Simulation summary

| formula | symmetry | case | method | remark | result | experiment |
|---|---|---|---|---|---|---|
| Eu2H6Ru (110) surface | Fm-3m | 5.2 Å thick | EV93 | - | largest spin moment on one atom 6.618 μB | - |
| CsK2Br3 | Immm | (010) surface, 6.9 Å film | HISS | - | calculated smallest direct gap 5.867 eV | - |
| HfRhNiZn | I-4m2 | (100) surface, 4.0 Å film | HSE06 | - | density of states within about 0.2 eV of the Fermi level 0.527 states/eV per atom | - |
| Sc2HfIn | P4/mmm | (110) surface, 6.9 Å film | mBEEF | - | density of states within about 0.2 eV of the Fermi level 1.172 states/eV per atom | - |
| MgNbZn2 | P4/mmm | - | mBEEF | - | density of states within about 0.2 eV of the Fermi level 0.300 states/eV per atom; mean Fermi velocity 5.743 10⁵ m/s | - |
| FeGe2Nb | P4/nmm | vanadium at the Nb position, 1 of 8 replaced | PBEsol | - | density of states within about 0.4 eV of the Fermi level 0.636 states/eV per atom; spin polarisation near the Fermi level -26.96 %; net spin moment of the cell 21.27 μB; largest spin moment on one atom 2.468 μB | - |
| CrFeGaV | F-43m | In at the Ga position, 1 of 8 replaced | TM | doubtful | density of states within about 0.4 eV of the Fermi level 0.653 states/eV per atom; spin polarisation near the Fermi level -79.90 %; net spin moment of the cell 15.95 μB; largest spin moment on one atom 2.020 μB | - |
| TlCdZrF7 | Cmcm | neutral Tl vacancy, 40-atom cell, from the pure elements | MS0 | doubtful: it includes the strain energy of another functional's geometry | defect formation energy 3.43 eV | - |
| CaCuScSe3 | P2_1/m | - | HISS | - | calculated band gap 1.64 eV | - |
| Mo11W | Immm | neutral W antisite on the Mo site (site 2 of 5), 24 atoms per supercell | PBEsol | - | density of states within about 0.4 eV of the Fermi level 0.637 states/eV per atom | - |
| AlRu2Ta3 (110) surface | P4/mmm | 8.4 Å thick | LDA | - | density of states within about 0.2 eV of the Fermi level 0.615 states/eV per atom | - |
| Ba2SrCa | F-43m | Cd substituting for Ca, 1 in 8 | r2SCAN | - | substitution energy -0.07 eV | - |
| GeTe | R-3m | - | HSE06 | - | calculated band gap 0.00 eV | GeTe (R3m): optical gap = 0.8 eV (crystalline, approximate absorption edge, probably Burstein-shifted above the true gap) |
| TaTe8Zr3 | R-3m | freestanding sheet, 1-layer slab | r²SCAN+SOC | doubtful | density of states within about 0.2 eV of the Fermi level 0.374 states/eV per atom | - |
| Cu2HgSe2SnTe2 | C2 | - | r²SCAN-L | - | density of states within about 0.4 eV of the Fermi level 0.140 states/eV per atom | - |
| BiCuYb (10-10) surface | P6_3mc | 15.9 Å thick | r2SCAN | - | surface energy 1.00 J/m2 | - |
| germanium disulfide (GeS2) | I-42d | Al at the Ge position, 25% Al substitution | PBEsol | - | net spin moment of the cell 0.952 μB; largest spin moment on one atom 0.089 μB | - |
| Ge2LuMn2 (100) surface | I4/mmm | 7.7 Å thick | PBEsol | - | mean distance to the nearest neighbour 2.479 Å; distance between the film's outermost nuclei 6.110 Å; shortest distance between two atoms 2.333 Å | - |
| AlIn3Pd4 | R3 | neutral Al vacancy, 32 atoms per supercell | vdW-DF-cx | - | density of states within about 0.4 eV of the Fermi level 0.380 states/eV per atom | - |
| YTi2Co3 | P4/mmm | - | r²SCAN+rVV10 | - | volume 14.4 Å³/atom | - |
| InAlO3 | R3 | Zn substituting for Al (site 2 of 2), 1 in 8 | LDA | doubtful: it includes the strain energy of another functional's geometry | substitution energy 5.82 eV | - |
| silicon monotelluride (SiTe) | Cmc2_1 | freestanding sheet, 1-layer slab | r²SCAN+D3(BJ) | - | energy of formation 0.05 eV/atom | - |
| BiCu3O4 | Pm-3n | neutral Bi vacancy, supercell size: 32 atoms, reference: pure elements | GAM | doubtful: it includes the strain energy of another functional's geometry | defect formation energy 1.70 eV | - |
| TiMo5Al2 | P-4m2 | - | r2SCAN | - | lattice constant a 4.974 Å; lattice constant c 4.930 Å | - |
| HfGaTl2 | Fmmm | - | r2SCAN | - | density of states within about 0.4 eV of the Fermi level 0.346 states/eV per atom | - |
| NiSbTe | P2_13 | - | PBEsol | - | energy of formation -0.26 eV/atom | - |
| Cu3In (100) surface | I4/mmm | 3.8 Å thick | HSE06 | doubtful | density of states within about 0.2 eV of the Fermi level 0.283 states/eV per atom | - |
| SiSn7 | P-4m2 | - | PBEsol | - | volume 32.6 Å³/atom | - |
| S2Sb4SeTe3 | Cm | freestanding sheet, layer count 3 | HISS+SOC | doubtful | work function 6.28 eV | - |
| Al5RhRu4 (101) surface | P4/mmm | 8.7 Å thick | mBEEF | - | work function 4.04 eV | - |
| Y8Ge5S | I-4 | neutral Y vacancy (3-fold site), 28-atom cell | LDA | - | density of states within about 0.4 eV of the Fermi level 0.503 states/eV per atom | - |
| Ga2LaPt (100) surface | Cmcm | 8.7 Å thick | HSE06 | - | density of states within about 0.2 eV of the Fermi level 0.516 states/eV per atom | - |